| formula | symmetry | case | functional | remark | result | experiment |
|---|---|---|---|---|---|---|
| caesium zirconium chloride | P-3m1 | - | r²SCAN | - | mean clamped-ion dielectric constant 2.912; orientationally averaged refractive index in the long-wavelength limit 1.706; birefringence n∥ − n⊥ relative to the optic axis -0.026 | - |
| GeSnSSe | Cm | - | PBEsol | doubtful | mean clamped-ion dielectric constant 20.96; orientationally averaged refractive index in the long-wavelength limit 4.579 | - |
| KNaAu2Te2 | Amm2 | at the lattice parameters of KNaAu2Se2 | PBEsol | - | mean clamped-ion dielectric constant 7.915; orientationally averaged refractive index in the long-wavelength limit 2.813 | - |
| Tl2PbI3Cl | Cm | - | PBEsol | - | mean clamped-ion dielectric constant 5.348; orientationally averaged refractive index in the long-wavelength limit 2.312 | - |
| SrGa2S2Se2 | Cccm | - | r²SCAN | - | mean clamped-ion dielectric constant 5.210; orientationally averaged refractive index in the long-wavelength limit 2.283 | - |
| Y2BiSbS6 | Pm | - | AK13 | - | mean clamped-ion dielectric constant 7.588; orientationally averaged refractive index in the long-wavelength limit 2.755 | - |
| RbKCa2Sb2 | P4mm | - | PBEsol | - | mean clamped-ion dielectric constant 6.227; orientationally averaged refractive index in the long-wavelength limit 2.495 | - |
| BeZn3Te4 | P-4m2 | +1.2% biaxial strain in the (100) plane | r²SCAN+D3(BJ)-ATM | - | mean clamped-ion dielectric constant 7.599; orientationally averaged refractive index in the long-wavelength limit 2.757 | - |
| SrSnTe2 | Cm | - | PBEsol | doubtful | mean clamped-ion dielectric constant 17.91; orientationally averaged refractive index in the long-wavelength limit 4.232 | - |
| As2SSe2 | C2/m | - | AK13 | - | mean clamped-ion dielectric constant 11.91; orientationally averaged refractive index in the long-wavelength limit 3.451 | As2SSe2 (amorphous): refractive index 2.7 (at 1550 nm) |
| RbO2Cl | Cmcm | +0.5% biaxial strain parallel to (001) | PBEsol | - | mean clamped-ion dielectric constant 2.578; orientationally averaged refractive index in the long-wavelength limit 1.606 | - |
| CsRbGa2O4 | I-4 | - | r²SCAN+D4 | - | mean clamped-ion dielectric constant 3.189; orientationally averaged refractive index in the long-wavelength limit 1.786; birefringence n∥ − n⊥ relative to the optic axis -0.023 | - |